Simulation summary

Task: estimate the HSE06+D3 result for trigonal Bi3 Sb2 Sc1 Te9 [#156] (uniaxially strained by +1% along [11-20]).
Answer: computed band gap E_g 0.62 eV

Q: What does DFT-PBEsol give for monoclinic Ag1 Al1 Ge1 O4 [#5]?
A: The computed band gap E_g is 1.00 eV.